Relaxed structures from a DFT study of N on As's site at the B core of the 30° Shockley partial in BAs (F-43m)

They can include metastable forms and reference structures, such as a clean host or a free molecule. Learned potentials proposed many of the starting structures, and made any amorphous part.

The defect in the dipole's cell (As287B288N), relaxed in r2SCAN:
576
Lattice="18.0959 -16.6167 0.8433 17.1672 16.6167 -0.6945 0 0 13.5337" pbc="T T T"
As 10.554 7.967 -0.269
B 24.259 8.632 -0.208
B 12.529 8.653 -0.17
As 12.552 10.742 -0.151
B 14.576 3.111 -0.056
As 14.525 5.185 -0.113
As 20.395 5.177 -0.089
B 16.483 5.869 -0.091
B 22.334 5.873 -0.132
As 16.466 7.94 -0.105
As 22.318 7.934 -0.144
B 18.422 8.625 -0.1
As 18.43 10.696 -0.079
B 14.537 11.401 -0.089
B 20.383 11.381 -0.097
As 18.505 2.413 -0.016
B 20.44 3.109 -0.041
As 14.6 13.469 -0.024
As 20.411 13.453 -0.044
B 16.571 14.163 0.003
As 16.659 -0.352 0.09
B 12.799 0.336 0.077
B 18.588 0.341 0.07
B 22.646 -2.41 0.223
As 10.907 -0.386 0.151
B 10.941 -2.473 0.256
As 24.714 -5.832 0.375
B 9.054 -5.307 0.401
As 9.056 -3.285 0.396
As 26.706 -2.924 0.377
As 7.093 -5.941 0.499
B 26.679 -5.067 0.46
B 5.184 -2.475 0.606
As 5.234 -0.371 0.739
B 29.128 -1.897 0.833
B 3.352 0.353 0.823
N 29.427 -0.44 0.984
As 34.81 -0.361 0.963
B 32.905 0.338 0.995
As 3.552 2.437 1.003
B 5.556 3.116 1.079
As 5.598 5.196 1.154
B 29.125 3.188 1.293
As 29.134 5.23 1.322
B 7.583 5.867 1.317
B 25.249 5.904 1.449
B 9.568 8.689 1.382
As 9.65 2.369 1.497
As 27.206 2.506 1.495
As 11.564 5.18 1.493
As 23.318 5.19 1.548
As 13.516 7.958 1.537
As 25.24 7.953 1.454
B 11.608 3.098 1.563
B 23.355 3.124 1.594
As 17.468 5.176 1.612
B 13.528 5.877 1.557
B 19.416 5.865 1.602
As 19.397 7.932 1.589
B 15.485 8.634 1.582
B 21.344 8.619 1.559
As 15.501 10.708 1.606
As 21.345 10.681 1.576
B 17.466 11.392 1.624
As 8.098 -0.565 1.746
B 21.524 0.348 1.734
As 15.572 2.416 1.663
As 21.428 2.419 1.653
B 17.517 3.106 1.662
As 17.514 13.465 1.686
B 19.469 14.161 1.676
As 15.813 -14.189 1.845
B 17.762 -13.477 1.838
As 13.746 -0.361 1.804
As 19.593 -0.351 1.764
As 25.37 -0.324 1.765
B 9.906 0.315 1.808
B 15.675 0.343 1.772
As 17.801 -11.407 1.903
B 19.762 -10.713 1.921
As 19.778 -8.638 1.947
B 15.862 -7.951 1.944
As 15.847 -5.882 1.933
B 17.792 -5.188 1.922
As 11.914 -3.147 1.95
As 17.746 -3.116 1.874
B 13.837 -2.434 1.886
B 19.689 -2.423 1.872
B 13.911 -10.709 1.955
As 13.918 -8.645 1.975
B 21.742 -7.948 1.99
As 21.734 -5.87 1.973
B 11.946 -5.215 1.99
B 23.697 -5.169 2.033
As 23.658 -3.092 1.968
B 25.621 -2.383 2.011
As 25.697 -8.646 2.134
B 10.023 -7.988 2.078
As 10.017 -5.938 2.085
B 8.074 -2.572 2.079
As 27.673 -5.816 2.189
B 6.122 -5.257 2.214
As 6.135 -3.204 2.25
B 29.655 -5.13 2.34
B 29.93 0.187 2.382
B 6.352 0.318 2.409
As 29.757 -3.029 2.455
B 31.766 -2.442 2.537
As 2.397 -0.362 2.5
B 0.482 0.348 2.543
B 26.889 0.738 2.464
As 31.894 -0.364 2.639
As 6.559 2.389 2.765
As 30.074 2.376 2.868
B 28.166 5.913 3.036
B 8.58 3.035 3.091
As 8.58 5.147 3.054
As 26.204 5.282 3.137
B 10.554 5.867 3.147
As 10.552 7.971 3.11
B 26.199 3.273 3.173
As 22.321 7.933 3.239
B 24.267 8.621 3.174
B 12.523 8.666 3.205
As 12.536 10.763 3.221
As 12.618 2.406 3.305
As 24.308 2.457 3.301
B 14.571 3.108 3.329
B 20.446 3.107 3.343
As 14.522 5.183 3.27
As 20.4 5.176 3.294
B 16.481 5.868 3.293
B 22.341 5.871 3.251
As 16.465 7.94 3.278
B 18.422 8.625 3.284
As 18.433 10.697 3.305
B 14.526 11.408 3.298
B 20.388 11.384 3.286
As 20.426 13.457 3.338
B 18.609 0.342 3.449
B 24.338 0.366 3.429
As 18.511 2.414 3.366
As 14.595 13.478 3.377
B 16.558 14.168 3.397
As 18.71 -14.179 3.519
B 20.683 -13.477 3.546
As 16.677 -0.351 3.469
As 22.456 -0.344 3.468
B 12.74 0.335 3.481
B 14.841 -13.494 3.553
As 14.874 -11.417 3.62
As 20.735 -11.404 3.613
B 16.826 -10.718 3.604
As 16.838 -8.644 3.63
B 18.792 -7.951 3.635
As 18.779 -5.879 3.623
B 14.867 -5.194 3.625
B 20.733 -5.188 3.645
As 14.825 -3.124 3.58
As 20.684 -3.116 3.591
B 10.928 -2.46 3.643
B 16.758 -2.424 3.554
B 22.63 -2.412 3.613
As 10.81 -0.393 3.556
B 22.711 -10.721 3.676
As 11.003 -8.659 3.746
As 22.732 -8.638 3.698
B 12.943 -7.958 3.679
As 12.93 -5.895 3.67
B 24.706 -7.947 3.794
As 24.709 -5.852 3.759
B 9.03 -5.244 3.791
B 26.685 -5.134 3.848
As 9.018 -3.175 3.789
As 26.697 -3.038 3.791
As 7.092 -5.938 3.883
B 5.213 -2.479 3.988
B 28.722 -2.391 4.123
As 5.349 -0.391 4.098
B 27.155 0.588 4.136
B 3.422 0.342 4.179
As 28.96 -0.331 4.251
As 34.738 -0.354 4.358
B 32.799 0.355 4.396
As 3.564 2.429 4.378
B 5.561 3.107 4.452
As 5.601 5.19 4.532
B 29.14 3.159 4.627
As 29.148 5.214 4.686
B 7.584 5.86 4.699
As 27.207 2.534 4.777
B 9.565 8.672 4.773
As 9.623 2.359 4.887
B 11.595 3.09 4.948
As 11.557 5.175 4.877
As 23.314 5.195 4.942
B 13.523 5.876 4.938
B 25.247 5.907 4.864
As 13.512 7.96 4.916
As 25.239 7.956 4.856
B 21.343 8.617 4.942
As 15.575 2.417 5.043
As 21.422 2.42 5.048
B 17.518 3.106 5.044
B 23.344 3.131 4.994
As 17.469 5.176 4.994
B 19.416 5.864 4.984
As 19.396 7.931 4.971
B 15.483 8.632 4.964
As 15.498 10.706 4.986
As 21.343 10.678 4.961
B 17.464 11.393 5.004
As 25.484 -0.294 5.064
B 15.685 0.344 5.141
B 21.503 0.348 5.149
As 17.516 13.467 5.065
B 19.474 14.161 5.054
As 15.78 -14.178 5.233
B 17.744 -13.478 5.225
As 13.763 -0.36 5.168
As 19.58 -0.351 5.169
B 9.8 0.303 5.246
As 17.794 -11.406 5.287
B 13.917 -10.708 5.331
B 19.757 -10.712 5.305
As 19.777 -8.637 5.331
B 15.864 -7.95 5.327
As 15.847 -5.882 5.318
B 17.792 -5.188 5.307
As 11.918 -3.147 5.326
As 17.744 -3.117 5.26
As 23.673 -3.085 5.345
B 13.84 -2.433 5.264
B 19.686 -2.423 5.26
As 13.92 -8.645 5.357
B 21.743 -7.947 5.374
As 10.019 -5.94 5.45
As 21.737 -5.868 5.356
B 11.948 -5.216 5.368
B 23.703 -5.168 5.416
B 25.644 -2.356 5.391
As 25.695 -8.656 5.52
B 10.024 -7.989 5.453
B 8.049 -2.566 5.546
As 27.673 -5.844 5.591
B 6.117 -5.264 5.602
As 6.123 -3.213 5.649
B 29.654 -5.169 5.758
As 29.688 -3.085 5.84
B 6.24 0.335 5.848
B 31.695 -2.433 5.907
As 8.04 -0.561 5.91
As 2.413 -0.361 5.854
B 0.488 0.351 5.9
As 31.802 -0.345 6.08
B 29.862 0.384 6.126
As 6.533 2.399 6.16
As 30.039 2.455 6.306
As 8.575 5.146 6.441
B 28.177 5.892 6.417
B 8.569 3.039 6.479
B 26.26 3.127 6.548
As 26.238 5.202 6.525
B 10.553 5.862 6.534
As 10.553 7.96 6.499
B 22.334 5.875 6.637
As 22.318 7.935 6.623
B 12.527 8.649 6.595
B 24.26 8.632 6.559
As 12.544 10.733 6.615
As 12.628 2.409 6.684
As 24.34 2.44 6.673
B 14.575 3.113 6.71
B 20.437 3.11 6.729
As 14.523 5.188 6.652
As 20.395 5.177 6.679
B 16.482 5.869 6.676
As 16.464 7.94 6.661
B 18.421 8.625 6.666
As 18.429 10.695 6.687
B 14.525 11.403 6.677
B 20.383 11.381 6.669
As 14.574 13.477 6.743
As 20.414 13.453 6.721
As 22.544 -0.34 6.835
B 12.799 0.336 6.844
B 18.585 0.342 6.838
B 24.492 0.378 6.773
As 18.503 2.414 6.751
B 16.553 14.168 6.767
As 18.711 -14.178 6.896
B 20.686 -13.48 6.922
B 16.751 -2.425 6.938
As 10.908 -0.386 6.918
As 16.657 -0.352 6.856
B 14.828 -13.475 6.953
As 14.872 -11.405 7.009
As 20.736 -11.406 6.993
B 16.825 -10.713 6.989
As 16.839 -8.641 7.014
B 18.794 -7.949 7.019
As 18.782 -5.876 7.006
B 14.862 -5.194 7.009
B 20.738 -5.184 7.028
As 14.818 -3.124 6.964
As 20.695 -3.11 6.971
B 10.942 -2.473 7.023
B 22.65 -2.41 6.994
B 22.712 -10.725 7.058
As 11.001 -8.664 7.127
As 22.733 -8.64 7.081
B 12.942 -7.962 7.062
As 12.925 -5.897 7.054
As 24.708 -5.851 7.146
B 24.706 -7.949 7.178
B 9.055 -5.308 7.17
B 26.681 -5.127 7.238
As 9.057 -3.286 7.164
As 26.685 -3.018 7.193
As 7.093 -5.941 7.266
B 5.185 -2.475 7.372
B 28.708 -2.371 7.541
As 5.231 -0.372 7.502
B 3.348 0.353 7.584
As 34.771 -0.355 7.726
B 32.848 0.353 7.768
As 3.548 2.436 7.768
B 5.554 3.114 7.846
As 28.853 -0.299 7.904
As 5.596 5.194 7.921
B 29.117 3.168 8.065
As 29.142 5.218 8.092
B 7.581 5.861 8.085
B 25.25 5.911 8.223
As 25.24 7.956 8.224
B 9.567 8.671 8.156
As 9.65 2.369 8.265
As 27.182 2.514 8.276
B 11.608 3.099 8.331
As 11.564 5.18 8.262
As 23.318 5.193 8.316
B 13.527 5.879 8.326
As 13.514 7.961 8.308
B 15.484 8.634 8.347
B 21.344 8.619 8.326
As 21.345 10.681 8.342
As 15.571 2.417 8.43
As 21.428 2.42 8.421
B 17.516 3.106 8.43
B 23.353 3.128 8.363
As 17.467 5.176 8.378
B 19.415 5.865 8.369
As 19.396 7.932 8.355
As 15.499 10.707 8.369
B 17.464 11.394 8.387
As 17.514 13.468 8.443
B 19.47 14.162 8.436
As 8.098 -0.565 8.511
As 19.591 -0.35 8.533
As 25.393 -0.297 8.54
B 15.674 0.344 8.539
B 21.52 0.349 8.505
As 15.791 -14.176 8.614
B 17.75 -13.476 8.606
As 17.745 -3.116 8.639
B 19.687 -2.422 8.637
As 13.746 -0.36 8.571
B 9.906 0.315 8.575
As 17.797 -11.405 8.67
B 13.914 -10.707 8.723
B 19.76 -10.714 8.688
As 13.919 -8.644 8.742
As 19.777 -8.639 8.714
B 15.864 -7.95 8.711
As 15.848 -5.882 8.7
As 21.734 -5.871 8.74
B 17.792 -5.187 8.689
As 11.914 -3.147 8.717
As 23.661 -3.093 8.736
B 13.837 -2.434 8.653
B 10.027 -7.994 8.848
B 21.742 -7.95 8.757
B 11.947 -5.217 8.758
B 23.697 -5.172 8.803
B 8.075 -2.572 8.845
B 25.618 -2.36 8.797
As 25.695 -8.654 8.906
As 10.019 -5.941 8.853
As 27.677 -5.845 8.976
B 6.122 -5.258 8.981
As 6.136 -3.204 9.016
B 27.171 0.559 8.957
B 29.665 -5.18 9.142
As 29.706 -3.103 9.224
B 6.351 0.318 9.173
B 31.718 -2.44 9.29
As 2.395 -0.36 9.257
B 0.479 0.351 9.3
As 31.908 -0.357 9.453
As 6.559 2.389 9.531
B 30.028 0.34 9.573
As 30.084 2.437 9.704
As 8.58 5.147 9.823
B 28.174 5.899 9.813
B 8.58 3.035 9.859
B 26.207 3.278 9.924
As 26.208 5.281 9.909
B 10.555 5.866 9.918
As 10.554 7.969 9.886
B 24.267 8.622 9.944
As 14.522 5.183 10.037
B 22.341 5.872 10.018
As 16.465 7.94 10.044
As 22.321 7.934 10.006
B 18.422 8.626 10.049
B 12.527 8.661 9.988
As 12.543 10.755 10.015
As 12.619 2.406 10.072
As 18.511 2.414 10.133
As 24.321 2.455 10.056
B 14.571 3.109 10.097
B 20.446 3.108 10.109
As 20.4 5.176 10.061
B 16.481 5.868 10.06
As 18.433 10.697 10.069
B 14.531 11.404 10.063
B 20.388 11.385 10.051
As 14.6 13.474 10.122
As 20.426 13.458 10.101
B 16.566 14.168 10.149
As 16.677 -0.351 10.236
As 22.467 -0.339 10.231
B 12.74 0.335 10.249
B 18.609 0.343 10.217
B 24.352 0.369 10.171
As 18.706 -14.177 10.285
B 14.849 -13.471 10.339
B 20.681 -13.476 10.311
As 14.825 -3.124 10.347
B 16.758 -2.424 10.32
As 10.81 -0.393 10.323
As 14.88 -11.404 10.394
As 20.734 -11.403 10.38
B 16.829 -10.711 10.374
B 22.71 -10.721 10.444
As 16.84 -8.641 10.398
B 12.945 -7.96 10.448
B 18.793 -7.949 10.402
As 12.931 -5.897 10.438
As 18.779 -5.877 10.39
B 14.867 -5.194 10.393
B 20.732 -5.186 10.411
As 20.682 -3.114 10.352
B 10.928 -2.46 10.41
B 22.623 -2.409 10.376
As 11.008 -8.668 10.517
As 22.732 -8.637 10.466
As 24.711 -5.849 10.53
B 24.706 -7.945 10.563
B 9.03 -5.244 10.557
B 26.687 -5.127 10.62
As 9.018 -3.175 10.555
As 26.694 -3.027 10.579
As 7.091 -5.937 10.651
B 5.213 -2.479 10.752
B 27.231 0.546 10.791
B 28.738 -2.384 10.914
As 5.35 -0.391 10.861
B 3.424 0.343 10.94
As 34.776 -0.356 11.128
As 3.565 2.431 11.143
B 32.862 0.353 11.168
B 5.563 3.11 11.218
As 28.986 -0.338 11.256
As 5.602 5.193 11.299
B 29.142 3.143 11.44
As 27.212 2.494 11.497
As 29.152 5.203 11.478
B 7.586 5.865 11.466
B 9.569 8.688 11.543
As 11.558 5.174 11.646
B 25.25 5.904 11.632
As 25.24 7.954 11.626
As 9.623 2.359 11.654
B 11.595 3.089 11.716
As 23.316 5.192 11.707
B 13.525 5.873 11.708
As 19.396 7.931 11.738
As 13.516 7.955 11.689
B 15.486 8.631 11.731
B 21.342 8.617 11.709
As 21.342 10.679 11.727
As 25.509 -0.288 11.782
As 15.576 2.416 11.81
As 21.426 2.42 11.812
B 17.519 3.106 11.811
B 23.35 3.128 11.75
As 17.469 5.177 11.761
B 19.416 5.864 11.751
As 15.504 10.704 11.752
B 17.469 11.391 11.77
As 17.519 13.464 11.826
B 19.476 14.161 11.818
As 13.763 -0.36 11.935
As 19.584 -0.35 11.935
B 15.685 0.343 11.908
B 21.509 0.348 11.911
As 15.79 -14.178 12.007
B 17.749 -13.474 11.997
As 17.745 -3.116 12.026
B 13.841 -2.434 12.031
B 19.687 -2.423 12.025
B 9.799 0.303 12.013
As 17.797 -11.404 12.056
B 13.917 -10.71 12.107
B 19.759 -10.711 12.073
As 13.92 -8.646 12.127
As 19.777 -8.636 12.098
B 15.864 -7.951 12.096
B 21.742 -7.945 12.141
As 15.847 -5.882 12.085
As 21.736 -5.867 12.122
B 11.948 -5.216 12.135
B 17.792 -5.188 12.074
As 11.918 -3.147 12.093
As 23.657 -3.079 12.099
B 10.024 -7.989 12.218
As 10.019 -5.94 12.216
B 23.698 -5.161 12.181
B 25.604 -2.348 12.155
As 25.698 -8.647 12.289
B 8.048 -2.565 12.312
As 27.678 -5.817 12.368
B 6.116 -5.262 12.369
As 6.121 -3.212 12.416
B 29.661 -5.135 12.556
As 29.744 -3.02 12.634
As 2.43 -0.361 12.621
B 6.239 0.336 12.615
B 31.759 -2.433 12.657
As 8.039 -0.56 12.677
B 0.517 0.349 12.669
As 31.888 -0.351 12.84
As 6.533 2.4 12.926
As 30.027 2.384 13.129
B 29.907 0.225 13.19
B 8.569 3.04 13.246
As 8.576 5.149 13.208
B 28.173 5.9 13.185
B 26.265 3.092 13.289
As 26.243 5.185 13.286
B 10.553 5.866 13.3
As 24.341 2.436 13.433
B 24.51 0.382 13.51
As 12.628 2.408 13.451
As 22.552 -0.341 13.594
As 18.722 -14.178 13.663
B 14.818 -13.5 13.735
B 20.693 -13.478 13.689
As 14.819 -3.123 13.731
As 20.693 -3.109 13.738
B 16.753 -2.425 13.705
As 14.868 -11.421 13.781
As 20.74 -11.404 13.76
B 16.823 -10.72 13.759
B 22.715 -10.721 13.825
As 16.838 -8.645 13.782
As 22.735 -8.635 13.847
B 12.94 -7.961 13.83
B 18.793 -7.95 13.786
As 12.924 -5.896 13.822
As 18.781 -5.877 13.773
B 14.862 -5.194 13.776
B 20.737 -5.184 13.794
As 10.998 -8.66 13.894
B 24.707 -7.935 13.944
